First-principles data

With transition-state theory on r²SCAN+rVV10, we obtain for the reaction Si-O + HCl → Si-Cl + H-O of one molecule with one Si-O bond in densified vitreous SiO2 (attack on the Si of an SiO4 unit at one 1.64 Å bond chosen for a low saddle point, leaving O shared by 2 Si with a bridging angle of 133°) (remark: not checked against measurements; the glass is a bond-switching model; rough, as the saddle's unstable mode wasn't resolved; a higher saddle may lie on the way; no tunnelling or back reaction) a log10 prefactor (s⁻¹, incl. ZPE term, 900 °C) of 12.1.
With ωB97M-V//ωB97X-D3(BJ), we obtain for the product complex of the gas-phase ligand exchange Ta(N(CH3)2)5 + Al(CH3)3 → Ta(N(CH3)2)4(CH3) + Al(N(CH3)2)(CH3)2 (singlet) (remark: not checked against measurements) a H − H(separated reactants) at 298 K of -98.4 kJ mol⁻¹.
Calculations on the band of the C-C stretch of CH bonded to two C and Mo (mixed with the bend of CH bonded to two C and Mo; bend of CH bonded to two C and two Mo; the 2nd highest in wavenumber of 3 such; 2 modes per cell) at the reacting site after the step aniline → NHPh* + H* (aniline dissociates at a bond to H) on bare (110)-oriented Mo (lateral cell size 1.1 nm²) with DFT (PBEsol) (remark: such values missed their lab check in r2SCAN+rVV10; the product may have lower forms) yield a harmonic band position averaged over modes with intensities as weights of 1288 cm^-1.
With HSE06 hybrid DFT, we obtain for Na on Ca's site next to Na on Ca's site in CaF2 in Fm-3m (in its lowest form at each charge) (remark: the supercell may bias an open shell's anisotropy; not checked against measurements) a formation enthalpy change ΔH_f of the defect (q = -1, E_F = E_VBM) at -1.5% hydrostatic volumetric strain of 37 meV, a formation enthalpy change ΔH_f of the defect (q = -1, E_F = E_VBM) at +1.5% hydrostatic volumetric strain of -47 meV, an E_f(ε) − E_f(0) for charge state q = -1 with E_F at the VBM, biaxial strain ε = -2% in the (001) plane, most favorable orientation of -70 meV, an E_f(ε) − E_f(0) for charge state q = -1 with E_F at the VBM, biaxial strain ε = +2% in the (001) plane, most favorable orientation of -329 meV, a change in defect formation energy at -1% strain under uniaxial stress along [110] for charge state -1, most favorable orientation, Fermi level at the VBM of -7 meV and a change in defect formation energy at +1% strain under uniaxial stress along [110] for charge state -1, most favorable orientation, Fermi level at the VBM of -42 meV.
With ωB97X-D3(BJ), we obtain for the ligand-exchange pathway from GaH(CH3)2 + BH3 to GaH2(CH3) + BH2CH3 in the gas phase a d(Ga–H) of the new bond in the first product of 1.57 Å, a Mayer bond order between the newly bonded Ga and H atoms in the first product of 0.95, a Ga Hirshfeld charge (first product) of 0.43 e, a B-C distance (new bond, second product) of 1.56 Å, a Mayer bond order of the second product's new boron–carbon bond of 1.16 and a net charge on B in the second product from Hirshfeld population analysis of 0.18 e.
With r2SCAN meta-GGA, we obtain for Cd on Al's site in Al3Sc in Pm-3m (rich limits set by the pure elements or spontaneous vacancies, ignoring other compounds) (remark: not checked against measurements) a solution energy of Cd under Al-rich conditions, relative to bulk Cd of 0.43 eV and a solution energy of Cd under Sc-rich conditions, relative to bulk Cd of -0.22 eV.
Calculations on Li-P co-doped wurtzite AlN with 12.5% Li and 12.5% P on the cation sites (unstressed, one Al36Li6P6N48 SQS, +P to −P along the lowest unconstrained path located, 48 f.u. switched) with DFT (PBEsol) (remark: not checked against measurements) yield an activation barrier for ferroelectric switching of 45.7 meV per formula unit.
With r2SCAN meta-GGA, we obtain for a Si dangling-bond centre with three Si neighbours near the interface of SiO2 and Si0.75Ge0.25(001) strained to Si (0.8 Å into the Si0.75Ge0.25 from interface 2, total charge +1, reaction: Si-H → bare Si + H on a nearby anion) (remark: one path at one site in one model; only H's modes are counted, with one too many at the saddle; the same calculation in HSE06 missed its lab check) a ΔE_ZPE‡ (forward, H) of 0.000 eV, a ZPE correction to E_a,fwd with D in place of H of 0.000 eV, a zero-point energy correction to the reverse barrier for hydrogen of -0.062 eV, a zero-point energy correction to the reverse barrier for deuterium of -0.044 eV, a ZPE correction to the reaction energy (H) of 0.062 eV and a difference in zero-point energy between products and reactants, with deuterium of 0.044 eV.